DFT results

[PBEsol] ordered InGa₀.₅Al₀.₅O₃ (Cm), biaxially strained by -2% in the (001) plane: longest distance from In to its first shell of neighbours = 2.446 Å, strain normal to the (001) plane = 1.116 %
[PBE+D3(BJ)] InGa3Se4 (Cm), +0.75% uniaxial strain along [100]: longest distance from In to its first shell of neighbours = 2.633 Å, mean transverse strain = -0.091 %
[PBE] In2GaPSb2 (Imm2): longest distance from In to its first shell of neighbours = 2.867 Å
[PBEsol] InGaAl2Sb4 (Cm), -0.5% uniaxial strain along [001]: longest distance from In to its first shell of neighbours = 2.810 Å, mean transverse strain = 0.133 %
[PBE] Al₂InN₆Sc₂Y (C2), +0.8% uniaxial deformation along [010]: longest distance from In to its first shell of neighbours = 2.405 Å, mean transverse strain = -0.191 %
[r²SCAN] Al₂As₂InSb (Imm2): longest distance from In to its first shell of neighbours = 2.768 Å
[PBE] Sc3InAlN5 (Imm2), +1.5% biaxial strain in the (001) plane: longest distance from In to its first shell of neighbours = 2.322 Å, strain normal to the (001) plane = -0.705 %
[PBE] ordered In₀.₇₅Ga₀.₂₅N (Cm), biaxially strained by +2.4% in the (001) plane: longest distance from In to its first shell of neighbours = 2.236 Å, strain normal to the (001) plane = -2.115 %
[PBE] ordered In₀.₃₇₅Ga₀.₅Al₀.₁₂₅As (Pm), biaxially strained by -1% in the (001) plane: longest distance from In to its first shell of neighbours = 2.666 Å, strain normal to the (001) plane = 0.618 %
[PBEsol] GaInO₃ (Cm), biaxially strained by -1.6% in the (010) plane: longest distance from In to its first shell of neighbours = 2.195 Å, strain normal to the (010) plane = 1.090 %
[PBEsol] In2GaAl2P5 (Cm), +2.25% biaxial strain in the (100) plane: longest distance from In to its first shell of neighbours = 2.578 Å, strain normal to the (100) plane = -1.536 %
[PBE] In4Ga2P5As (Pm), +2% biaxial strain in the (100) plane: longest distance from In to its first shell of neighbours = 2.697 Å, strain normal to the (100) plane = -1.996 %
[r²SCAN] In₂O₈PV (Amm2): longest distance from In to its first shell of neighbours = 2.255 Å
[PBEsol] La2ScInO6 (P21/c), -2.4% biaxial strain in the (001) plane: longest distance from In to its first shell of neighbours = 2.219 Å, strain normal to the (001) plane = 2.558 %
[PBE] InSn (Cmme), pressurized to 1 GPa: longest distance from In to its first shell of neighbours = 3.481 Å, change in volume = -2.423 %
[PBE] ordered Sc₀.₃₇₅In₀.₂₅Al₀.₃₇₅N (Cm), biaxially strained by +0.75% in the (010) plane: longest distance from In to its first shell of neighbours = 2.379 Å, strain normal to the (010) plane = -0.653 %
[PBEsol] ordered In₀.₅Ga₀.₅AlO₃ (Cm), -1% uniaxial deformation along [100]: longest distance from In to its first shell of neighbours = 2.195 Å, mean transverse strain = 0.292 %
[PBEsol] CuInO₈W₂ (C2/c), biaxially strained by +2.4% in the (100) plane: longest distance from In to its first shell of neighbours = 2.249 Å, strain normal to the (100) plane = -2.413 %
[PBEsol] In3GaP3As (Pmm2), +1.2% biaxial strain in the (001) plane: longest distance from In to its first shell of neighbours = 2.615 Å, strain normal to the (001) plane = -1.298 %
[PBEsol] ordered Na₀.₅Li₀.₅AgIn₂S₄ (C2), biaxially strained by +4.5% in the (001) plane: longest distance from In to its first shell of neighbours = 2.534 Å, strain normal to the (001) plane = -4.197 %
[PBE] Bi₅In₆Sb (Pmm2): longest distance from In to its first shell of neighbours = 3.954 Å
[PBE] InNi₂Sb (P2₁), pressurized to 4 GPa: longest distance from In to its first shell of neighbours = 3.229 Å, change in volume = -3.869 %
[PBE] AsBrInTl (Fmmm), biaxially strained by +1.5% in the (001) plane: longest distance from In to its first shell of neighbours = 3.076 Å, strain normal to the (001) plane = -1.256 %
[PBEsol] ordered In₀.₅Ga₀.₅P₀.₅As₀.₅ (Pm), biaxially strained by -1.5% in the (100) plane: longest distance from In to its first shell of neighbours = 2.585 Å, strain normal to the (100) plane = 0.849 %